DFT results

Crystal	Space group	System	Theory	Remark	Result
OH-terminated amorphous Al2O3 (7.2 OH nm⁻²)	-	reaction O-H* + Ru(tmm)(CO)3 → O-Ru(CO)3(tmm·H)* (Ru(tmm)(CO)3 = tricarbonyl(trimethylenemethane)ruthenium) at a full inhibitor layer of bis(dimethylamino)dimethylsilane (bound by SiMe2(NMe2)2 + H* → SiC4H12N* + C2H7N; 1.8 per nm²), 10 Pa gas pressure, 1.11 nm² cell	transition-state theory on optB88-vdW//r2SCAN+rVV10	not checked against measurements; an unconfirmed saddle; one patch of a glass that a learned potential made; the product can fall back, so it assumes a further step that takes 1 s; the slab has a lower form; with estimated vibrations	log10 of the net rate per site in s⁻¹, ignoring competing reactions (150 °C) -20.9; log10 of the net rate per site in s⁻¹, ignoring competing reactions (250 °C) -19.6; log10 of the net rate per site in s⁻¹, ignoring competing reactions (350 °C) -18.7
interstitial O2 molecule in a-InZnO with In:Zn = 1:3	-	site adjoining a void, optimized at q = 0 to O2 of spin multiplicity 3, one O with no M–O bond, the other with a 2.27 Å bond to Zn, ε_F at the CBM, chemical potential set by O2 gas	HSE06 hybrid DFT	a learned potential made the glass; not checked against measurements, and a related check on crystals missed; without dispersion; one site in one model; includes a lasting rearrangement of the glass	formation energy (charge -2) 0.34 eV
wurtzite-structure AlN containing 8.33 at.% magnesium and 8.33 at.% titanium relative to total cations	-	(0001)-oriented film at +1% biaxial strain, single Al40Mg4Ti4N48 special quasirandom structure	GGA-PBEsol	the same calculation in r2SCAN+rVV10 missed its lab check	electromechanical coupling kt² 15.0 %
gas-phase ion-pair formation e⁻ + ZnMe(nBu) → Zn(nBu)⁺ + CH3⁻ + e⁻	-	-	r2SCAN-D4//ωB97X-D3(BJ)	not checked against measurements	thermochemical threshold energy at 0 K 9.83 eV
Si0.5Ge0.5(100)-(2×1), with one Cl on each dimer atom	-	etch step (*Ge)(*Si)SiCl2 + HCl(g) → (*Si)SiCl3 + *GeH (HCl breaking the Si-Ge back bond; once the site has reacted with 1 HCl), 1.22 nm² cell	rev-vdW-DF2//r2SCAN+rVV10	r2SCAN+rVV10 missed its lab check on barriers; includes the strain of a crowded layer; one random arrangement of the alloy	activation barrier (from the adsorbed state) 1.48 eV; transition-state energy (relative to the separated reactants) 1.33 eV; overall barrier (largest rise from any state to a later one) 1.48 eV
Ru	P63/mmc	free-standing 2.35 nm thick (0001) film, 11 atomic layers, 300 K, current along [1-100]	PBEsol + non-self-consistent spin-orbit coupling on rescaled r2SCAN geometries	not checked against measurements	ballistic conductance per width 44.8 G₀/nm; ballistic conductance per cross-sectional area 1.49 ×10¹⁵ S/m²; ratio to the bulk's ballistic conductance per area 1.06; ratio to the bulk's conductivity (at the same constant relaxation time) 0.928
bare platinum(111)	-	MoCl5 adsorbed, 1.07 nm² supercell	transition-state theory on optB88-vdW//r2SCAN+rVV10	not checked against measurements; includes a change of the surface's moments; its electronic state is in doubt	Arrhenius activation energy of molecular desorption (250 °C) 2.39 eV; log10 of the rate constant of molecular desorption in s⁻¹ (150 °C) -10.4; log10 of the rate constant of molecular desorption in s⁻¹ (250 °C) -4.9; log10 of the rate constant of molecular desorption in s⁻¹ (350 °C) -1.2; log10 of the rate constant of molecular desorption in s⁻¹ (450 °C) 1.4
gold (Au)	Fm-3m, no. 225	self-supporting film (orientation (100), thickness 1.24 nm), number of atomic layers: 6, T: 300 K, transport axis: [001]	PBEsol on rescaled r2SCAN geometries	not checked against measurements	ballistic conductance per width (Fermi level shifted by -0.2 eV) 12.7 G₀/nm; ballistic conductance per width (Fermi level shifted by -0.1 eV) 12.6 G₀/nm; ballistic conductance per width (Fermi level shifted by +0.1 eV) 12.8 G₀/nm; ballistic conductance per width (Fermi level shifted by +0.2 eV) 13.2 G₀/nm
OH-terminated a-MoO3 (4.1 OH/nm²) as a model for molybdenum native oxide	-	reaction MoOF4 → MoOF3* + F*, 10 Pa gas pressure, 1.46 nm² cell	transition-state theory on rev-vdW-DF2//r2SCAN+rVV10	this method missed its lab check on sticking probabilities; from a constrained structure, not a true saddle; one patch of a glass that a learned potential made; the product can fall back, so it assumes a further step that takes 1 s; with estimated vibrations	log10 of the net rate per site in s⁻¹, ignoring competing reactions (150 °C) -7.6; log10 of the net rate per site in s⁻¹, ignoring competing reactions (250 °C) -8.6; log10 of the net rate per site in s⁻¹, ignoring competing reactions (350 °C) -9.3; log10 of the net rate per site in s⁻¹, ignoring competing reactions (450 °C) -9.8
copper (Cu)	Fm-3m, no. 225	(5 5 -1) facet, stepped surface with (110) terraces, unreconstructed	LDA on rescaled PBEsol geometries	not checked against measurements	surface energy 2.06 J/m²
silicon (Si)	Fd-3m, no. 227	In_Si at the (111) extrinsic stacking fault, -1 charge state, referenced to the corresponding site in the bulk	PBEsol on rescaled r2SCAN geometries (VASP)	not checked against measurements	site energy (1.2 Å from the fault's middle, in cubic stacking) -0.028 eV; site energy (2.0 Å from the fault's middle, in hexagonal stacking) -0.061 eV; site energy (4.3 Å from the fault's middle, in hexagonal stacking) -0.065 eV
OH-terminated amorphous HfO2 (6.7 OH nm⁻²)	-	MoO2Cl2 adsorbed on a full inhibitor layer of aniline (bound by aniline + OH* → C6H6N* + H2O; 4.2 per nm²), 1.19 nm² supercell	HSE06-D3(BJ)//r2SCAN+rVV10	not checked against measurements; one patch of a glass that a learned potential made	molecular adsorption energy (negative if bound) -0.58 eV
Si(OH)(OSiH3)3···CH3NH2 product complex formed from NH3 and Si(OCH3)(OSiH3)3 in the gas phase	-	singlet; second reactant: a molecular model of a methoxy group; surface modeled: silica	ωB97M-V//ωB97X-D3(BJ)	not checked against measurements	enthalpy at 298 K relative to the separated reactants -50.8 kJ/mol
indium gallium oxide (amorphous, 1 In per 2 Ga)	-	Ga atom (neighbours O at 1.80, 1.90, 1.96 and 2.24 Å; nearest metal Ga at 2.68 Å; 1.64 Å from the defect) with the most spin in its sphere at an O vacancy (charge +1; the missing O was bonded to 3 Ga; nearest metals Ga at 1.6 Å, Ga at 1.9 Å, Ga at 2.2 Å, In at 3.2 Å and Ga at 3.7 Å)	r2SCAN meta-GGA	a learned potential made the glass; this form is never the stable one in HSE06	net s spin on the atom (in its PAW sphere) 0.077 electrons; net p spin on the atom (in its PAW sphere) 0.084 electrons; net d spin on the atom (in its PAW sphere) 0.012 electrons
(0001) face of wurtzite-structure ZnO after hydroxylation, carrying 5.6 OH bridges per nm²	-	surface Zn atom (bonded to 4 O; 1.2 Å below the adsorbate-free surface's top heavy atom; one of 2 alike) beside the adsorbed product of the step O-H* + ZnEt2 → O-ZnEt* + C2H6, surface coverage 0.92 nm⁻²	PBEsol ΔSCF on r2SCAN+rVV10 geometries	its lab check passed, but had no case like this; the slab has an unscreened polarization field; the slab's own field lowers the top's lines by roughly 0.2 eV against the substrate's; the product may have lower forms	core-level Zn 2p3/2 binding-energy shift (relative to the substrate's own line) 0.25 eV
gaseous GaMe2(NH3)⁺	-	singlet, cation of: amminedimethylgallium	ωB97X-D3(BJ)	-	zero-point energy 3.020 eV